DFT results

calcium palladium germanide (CaPd₂Ge₂) (I4/mmm), (100) surface, thickness t = 6.4 Å
functional: LDA
mean density of states in a window of roughly ±0.2 eV centred on E_F: 0.549 states/eV per atom

alpha-AuTi3 (Pm-3m), (111) surface, 9.3 Å film
functional: r2SCAN
mean density of states in a window of roughly ±0.2 eV centred on E_F: 1.442 states/eV per atom

PtSSe (C2/m)
functional: rev-vdW-DF2
remark: doubtful
mean density of states in a window of roughly ±0.2 eV centred on E_F: 0.128 states/eV per atom

dibarium nitride (Ba₂N) (R3̄m), (112̄0) surface, thickness t = 7.9 Å
functional: r2SCAN
remark: doubtful
mean density of states in a window of roughly ±0.2 eV centred on E_F: 0.341 states/eV per atom

tantalum disulfide (TaS₂) (R3̄m), isolated sheet, 1 ML
functional: r2SCAN+rVV10
mean density of states in a window of roughly ±0.2 eV centred on E_F: 0.491 states/eV per atom

(100)-oriented MoPt2-type Ni₂V surface, thickness t = 6.3 Å
functional: PBE
mean density of states in a window of roughly ±0.2 eV centred on E_F: 1.235 states/eV per atom

PtSb, (10-10) film, about 11 Å thick
functional: r2SCAN
mean density of states in a window of roughly ±0.2 eV centred on E_F: 0.429 states/eV per atom

thorium ruthenium germanide (ThRu₂Ge₂) (I4/mmm), (100) surface, thickness t = 4.2 Å
functional: PBEsol
mean density of states in a window of roughly ±0.2 eV centred on E_F: 0.818 states/eV per atom

calcium beryllium germanide (CaBe₂Ge₂) (P4/nmm), (100) surface, thickness t = 6.0 Å
functional: PBE
mean density of states in a window of roughly ±0.2 eV centred on E_F: 0.397 states/eV per atom

potassium (K) (Im3̄m), (111) surface, thickness t = 16.6 Å
functional: RPBE
remark: doubtful
mean density of states in a window of roughly ±0.2 eV centred on E_F: 0.862 states/eV per atom

AsCdGeP (R3m)
functional: PBE
mean density of states in a window of roughly ±0.2 eV centred on E_F: 0.350 states/eV per atom

TiSSe (R3m)
functional: LDA
remark: doubtful
mean density of states in a window of roughly ±0.2 eV centred on E_F: 0.390 states/eV per atom

Ni-Pt compound NiPt (P6̄m2), (112̄0) surface, thickness t = 9.4 Å
functional: r2SCAN
mean density of states in a window of roughly ±0.2 eV centred on E_F: 0.884 states/eV per atom
spin polarization around the Fermi energy: -59.71 %
highest spin magnetic moment among all atomic sites: 1.052 μ_B

manganese cobalt boride (MnCoB₄) (Pmm2), (110) surface, thickness t = 4.7 Å
functional: PBEsol
mean density of states in a window of roughly ±0.2 eV centred on E_F: 0.559 states/eV per atom

Bi2Te3-type In2Te3 (R-3m), sheet, 1 layer
functional: PBE
mean density of states in a window of roughly ±0.2 eV centred on E_F: 0.386 states/eV per atom

niobium tungsten chromium phosphide (NbW₂CrP₂) (P4mm), (110) surface, thickness t = 9.0 Å
functional: PBE
remark: doubtful
mean density of states in a window of roughly ±0.2 eV centred on E_F: 0.668 states/eV per atom

hafnium nitride (HfN) (P6₃/mmc), (101̄0) surface, thickness t = 8.1 Å
functional: PBEsol
mean density of states in a window of roughly ±0.2 eV centred on E_F: 0.343 states/eV per atom

RuNi3N (C2/m)
functional: PBE
mean density of states in a window of roughly ±0.2 eV centred on E_F: 0.801 states/eV per atom

Ti2SiGe (C2/m)
functional: PBEsol
mean density of states in a window of roughly ±0.2 eV centred on E_F: 0.520 states/eV per atom

titanium molybdenum nitride (TiMoN₂) (P3̄m1), (101̄0) surface, thickness t = 9.7 Å
functional: PBE
mean density of states in a window of roughly ±0.2 eV centred on E_F: 0.436 states/eV per atom

alpha-CTa2 (P-3m1), (11-20) surface, 6.2 Å film
functional: PBEsol
mean density of states in a window of roughly ±0.2 eV centred on E_F: 0.959 states/eV per atom

palladium platinum telluride (PdPtTe₂) (C2/m), (001) surface, thickness t = 13.6 Å
functional: PBE
mean density of states in a window of roughly ±0.2 eV centred on E_F: 0.644 states/eV per atom

Ti-Nb-Ru compound TiNbRu₂ (Fm3̄m)
functional: PBE
remark: doubtful
mean density of states in a window of roughly ±0.2 eV centred on E_F: 0.870 states/eV per atom

Mg-Ag compound MgAg₂ (Cmcm), (001) surface, thickness t = 11.9 Å
functional: PBE
mean density of states in a window of roughly ±0.2 eV centred on E_F: 0.332 states/eV per atom